Formula & System & Functional & Remark & AEA [eV] \\
\hline
gaseous HfCl2(acac) & name: (acetylacetonato)dichlorohafnium & ωB97M-V//ωB97X-D3(BJ) & not checked against measurements; a ground state's spin is unsure & 0.77 \\
gaseous SiMe2(iPr) & name: isopropyldimethylsilicon & r2SCAN-D4//ωB97X-D3(BJ) & this method's mean absolute error is over its lab check's limit & 0.83 \\